MgMn6Nb4O18 (P3)
functional: r²SCAN+U
calculated VBM–CBM gap: 0.5 eV

triclinic FePaV2O6 (P1)
functional: hybrid DFT (HSE06)
calculated min. direct gap: 1.85 eV
calculated E_g (with SOC): 1.75 eV

triclinic Mn3Ti3Sb2O16 (P1)
functional: hybrid DFT (HSE06)
largest unsigned sphere-projected magnetic moment among manganese sites: 3.34 μ_B

monoclinic Ba2Pd2Sn (C2/c)
functional: DFT (r2SCAN)
absolute value of eQV_zz/h at the palladium nucleus: 211 MHz
highest pure quadrupole resonance frequency of palladium: 63.2 MHz
V_zz at the Sn nucleus: 4.23 ×10²¹ V/m²
Sn quadrupolar asymmetry parameter η_Q: 0.67

tetragonal YRhGa5 (P4/mmm)
functional: DFT (r2SCAN)
unscreened intraband plasma energy: 5.23 eV
minimum Drude plasma frequency over polarization directions: 4.48 eV
lowest plasmon frequency: 14.40 eV
solar absorptance of an opaque sample: 39 %
daylight transmittance of a 10 nm film: 19 %
width of the hyperbolic frequency range: 0.00 eV

orthorhombic BaMnSnSe4 (Fdd2)
functional: r²SCAN+rVV10
energy above hull (E_hull): 0.0 meV per atom
energy of cohesion: 4.03 eV atom⁻¹
theoretical density: 4.88 g/cm³
ΔH_f (incl. SOC): -1.175 eV atom⁻¹
experimental value: density 4.887 g/cm³ (orthorhombic, calculated from X-ray cell)

BaB4O6F2 (P21/c)
functional: DFT (r2SCAN)
formation energy from the elements: -3.0 eV atom⁻¹

hexagonal InTiSe2 (P-6m2)
functional: DFT (r2SCAN)
magnetic moment per atom: 0.2 μ_B/atom